DFT results

rhombohedral Ga2SrAs2O7 (R32) / r²SCAN (remark: signs depend on the cell's orientation) / ionic contribution to the clamped EO tensor element r11 -0.98 pm/V / ionic contribution to the clamped EO tensor element r41 0.16 pm/V
SrTaO2N (Cc) / r²SCAN (remark: signs depend on the cell's orientation) / ionic contribution to the clamped EO tensor element r33 35.1 pm/V / ionic contribution to the clamped EO tensor element r11 -29.1 pm/V / ionic contribution to the clamped EO tensor element r31 -28.1 pm/V / ionic contribution to the clamped EO tensor element r51 25.2 pm/V / ionic contribution to the clamped EO tensor element r13 20.0 pm/V / ionic contribution to the clamped EO tensor element r21 -18.9 pm/V
santite (KB5O6(OH)4·2H2O) / r²SCAN and r²SCAN+rVV10 (remark: signs depend on the cell's orientation) / ionic contribution to the clamped EO tensor element r42 -1.10 pm/V / ionic contribution to the clamped EO tensor element r23 -0.82 pm/V / ionic contribution to the clamped EO tensor element r33 0.53 pm/V / ionic contribution to the clamped EO tensor element r51 0.14 pm/V / ionic contribution to the clamped EO tensor element r13 0.10 pm/V
tetragonal AlGaTeO6 (P42nm) / r²SCAN (remark: signs depend on the cell's orientation) / ionic contribution to the clamped EO tensor element r33 0.06 pm/V / ionic contribution to the clamped EO tensor element r13 -0.10 pm/V / ionic contribution to the clamped EO tensor element r51 -0.07 pm/V
tetragonal AlCuGeS4 (I-4) / r²SCAN (remark: signs depend on the cell's orientation) / ionic contribution to the clamped EO tensor element r63 -1.00 pm/V / ionic contribution to the clamped EO tensor element r41 -0.68 pm/V / ionic contribution to the clamped EO tensor element r13 0.03 pm/V / ionic contribution to the clamped EO tensor element r51 0.27 pm/V
beta-stannous fluoride (P212121) / r²SCAN (remark: signs depend on the cell's orientation) / ionic contribution to the clamped EO tensor element r41 1.07 pm/V / ionic contribution to the clamped EO tensor element r63 -0.57 pm/V / ionic contribution to the clamped EO tensor element r52 -0.55 pm/V
chalcopyrite GaAs0.5P0.5 / r²SCAN (remark: signs depend on the cell's orientation) / ionic contribution to the clamped EO tensor element r41 -0.66 pm/V / ionic contribution to the clamped EO tensor element r63 -0.67 pm/V
rhombohedral Tl3AsS3 (R3m) / r²SCAN and r²SCAN+rVV10 (remark: signs depend on the cell's orientation) / ionic contribution to the clamped EO tensor element r51 2.53 pm/V / ionic contribution to the clamped EO tensor element r13 0.91 pm/V / ionic contribution to the clamped EO tensor element r33 2.39 pm/V / ionic contribution to the clamped EO tensor element r22 -0.95 pm/V
cubic Zn4B6O12Te (I-43m) / r²SCAN (remark: signs depend on the cell's orientation) / ionic contribution to the clamped EO tensor element r41 0.54 pm/V
BiIrSe (P213) / r²SCAN (remark: signs depend on the cell's orientation) / ionic contribution to the clamped EO tensor element r41 0.15 pm/V
triclinic ordered Ba0.75Sr0.25Si2O2N2 (P1) / r²SCAN (remark: signs depend on the cell's orientation) / ionic contribution to the clamped EO tensor element r53 -0.46 pm/V / ionic contribution to the clamped EO tensor element r31 -0.34 pm/V / ionic contribution to the clamped EO tensor element r61 -0.40 pm/V / ionic contribution to the clamped EO tensor element r21 -0.14 pm/V / ionic contribution to the clamped EO tensor element r51 -0.23 pm/V / ionic contribution to the clamped EO tensor element r62 0.03 pm/V
rhombohedral InNb3P6O24 (R3) / r²SCAN (remark: signs depend on the cell's orientation) / ionic contribution to the clamped EO tensor element r33 1.47 pm/V / ionic contribution to the clamped EO tensor element r11 0.79 pm/V / ionic contribution to the clamped EO tensor element r22 -0.40 pm/V / ionic contribution to the clamped EO tensor element r13 -0.37 pm/V / ionic contribution to the clamped EO tensor element r41 -0.14 pm/V / ionic contribution to the clamped EO tensor element r51 0.18 pm/V
trigonal strontium zinc oxide (P3121) / r²SCAN (remark: signs depend on the cell's orientation) / ionic contribution to the clamped EO tensor element r11 -2.02 pm/V / ionic contribution to the clamped EO tensor element r41 0.65 pm/V
tetragonal InMg2CuS4 (I-42m) / r²SCAN (remark: signs depend on the cell's orientation) / ionic contribution to the clamped EO tensor element r63 -1.99 pm/V / ionic contribution to the clamped EO tensor element r41 -0.06 pm/V
monoclinic Zn2SeO7Te (P21) / r²SCAN (remark: signs depend on the cell's orientation) / ionic contribution to the clamped EO tensor element r32 3.28 pm/V / ionic contribution to the clamped EO tensor element r22 -3.46 pm/V / ionic contribution to the clamped EO tensor element r43 1.22 pm/V / ionic contribution to the clamped EO tensor element r61 -1.05 pm/V / ionic contribution to the clamped EO tensor element r41 0.88 pm/V / ionic contribution to the clamped EO tensor element r52 0.90 pm/V
monoclinic Se3S2 (Cc) / r²SCAN and r²SCAN+rVV10 (remark: signs depend on the cell's orientation) / ionic contribution to the clamped EO tensor element r11 -1.66 pm/V / ionic contribution to the clamped EO tensor element r62 -2.05 pm/V / ionic contribution to the clamped EO tensor element r21 -0.73 pm/V / ionic contribution to the clamped EO tensor element r31 0.13 pm/V / ionic contribution to the clamped EO tensor element r13 -0.11 pm/V / ionic contribution to the clamped EO tensor element r53 -0.09 pm/V